formula & system & functional & remark & result \\
\hline
AlMe3 adsorbed on the bare molybdenum (110) surface & coverage 0.89 per nm², intact & r²SCAN+rVV10 & at best metastable, as a reacted form is lower in r2SCAN+rVV10; some Bader basins are ill defined & total Bader charge summed over the adsorbate atoms, net of nuclear charge -0.09 e \\
Ru(PF2)2 adsorbed on Ru(0001) & - & rev-vdW-DF2 & - & q_Bader(ads) -0.24 e; work function shift on adsorption at 1 adsorbate per 1.02 nm² 0.19 eV; highest harmonic vibrational frequency of the adsorbate 753 cm⁻¹ \\